Formula; Symmetry; Case; Functional; Remark; Result
Ge2Si5C5Sn2; R3m; Al substituting for Ge (site 2 of 2), 1 in 6; HSE; -; DOS near EF (about ±0.4 eV) 0.113 states/eV per atom
Hf3Co3Ga; Cmcm; neutral cobalt vacancy (9-fold site), 42-atom cell; HISS; -; DOS near EF (about ±0.4 eV) 0.483 states/eV per atom
Y2CoNi3Si3Ge; P-4m2; -; GGA-PBEsol; -; "DOS near EF (about ±0.4 eV) 0.553 states/eV per atom; near-EF spin polarization 0.59 %; maximum local spin moment 0.269 μ_B; mixing enthalpy with respect to P-4m2 Y2CoNi3Ge4 and P-4m2 Y2CoNi3Si4 8.760 meV/atom"
CrRh6Ga; P4/mmm; neutral Ga vacancy, 32-atom cell; r²SCAN; -; "DOS near EF (about ±0.4 eV) 1.002 states/eV per atom; near-EF spin polarization 20.95 %; net spin magnetic moment per cell 4.931 μ_B; maximum local spin moment 2.571 μ_B"
Zr3Zn4Se; I4/mcm; sulfur on the selenium site, 1 in 4; r²SCAN-L; -; DOS near EF (about ±0.4 eV) 0.498 states/eV per atom
Si7C3Ge4; Cm; neutral Si vacancy (site 7 of 7), 42-atom cell; GFN1-xTB (tight binding); -; DOS near EF (about ±0.4 eV) 0.263 states/eV per atom
RbO8; P4/mmm; neutral rubidium self-interstitial, 36-atom cell; HSEsol; -; DOS near EF (about ±0.4 eV) 0.307 states/eV per atom
L12 TiPt3; Pm-3m; Zr substituting for Pt, 16.7% Zr; r²SCAN; -; DOS near EF (about ±0.4 eV) 0.710 states/eV per atom
ordered ZrNb1.5Ta0.5Ge2; Pm; -; LAK; -; DOS near EF (about ±0.4 eV) 0.319 states/eV per atom
Ni3Zn3Ga; R-3m; -; LDA (VWN); -; DOS near EF (about ±0.4 eV) 0.422 states/eV per atom
ordered W0.75Mo0.25N; Pmn21; neutral boron interstitial defect, 32-atom cell; MS-B86bl; -; DOS near EF (about ±0.4 eV) 0.403 states/eV per atom
rocksalt NbC; Fm-3m; chromium on the niobium site, 1 in 16; r²SCAN; -; "DOS near EF (about ±0.4 eV) 0.369 states/eV per atom; near-EF spin polarization 4.71 %; maximum local spin moment 2.333 μ_B"
La2Co3PtAs4; P-4m2; -; HSE; -; "DOS near EF (about ±0.4 eV) 0.303 states/eV per atom; near-EF spin polarization -5.29 %; maximum local spin moment 1.913 μ_B"
PdAu3Cu2In3; P-62m; neutral antisite gold on the indium sublattice, 27-atom cell; r²SCAN+SOC; -; DOS near EF (about ±0.4 eV) 0.321 states/eV per atom
Mo3W3Si2; R32; -; r²SCAN; -; "DOS near EF (about ±0.4 eV) 0.434 states/eV per atom; arithmetic mean of the Voigt and Reuss shear moduli 147.9 GPa; Hill-averaged Young's modulus 377.4 GPa; mixing enthalpy with respect to Pm-3n Mo3Si and Pm-3n W3Si -3.352 meV/atom; Hill-averaged Poisson ratio 0.276; longitudinal sound speed in the polycrystalline material 6.147 km s⁻¹"
Sc4AgZnGa2; R-3m; Ti substituting for Sc (8-fold site), 1 in 16; HSE; -; "DOS near EF (about ±0.4 eV) 0.442 states/eV per atom; near-EF spin polarization -4.88 %; maximum local spin moment 1.439 μ_B"
Zr8C3N2; C2/m; -; OFR2; -; DOS near EF (about ±0.4 eV) 0.413 states/eV per atom
Hf4Zr2CN5; C2/m; neutral hafnium vacancy, 36-atom cell; HSE; -; DOS near EF (about ±0.4 eV) 0.175 states/eV per atom
BaRu2Ge2; Fddd; -; vdW-DF3-opt2; -; DOS near EF (about ±0.4 eV) 0.355 states/eV per atom
Ge3C2; Imm2; -; GGA-PBEsol; doubtful: it relaxed to a cell whose proportions differ from the given one's by over 8%; DOS near EF (about ±0.4 eV) 0.099 states/eV per atom
SrZn2InGa; I4mm; neutral Zn vacancy, 25-atom cell; r²SCAN; -; DOS near EF (about ±0.4 eV) 0.386 states/eV per atom
CsAgF3; I4/mcm; -; rSCAN; -; DOS near EF (about ±0.4 eV) 0.258 states/eV per atom
Ta2Sn3Se10; P-1; neutral tantalum vacancy, 30-atom cell; HSE06+D3(BJ); -; DOS near EF (about ±0.4 eV) 0.209 states/eV per atom
Sc4GeAsTe2; P2/m; -; BEEF-vdW; -; DOS near EF (about ±0.4 eV) 0.372 states/eV per atom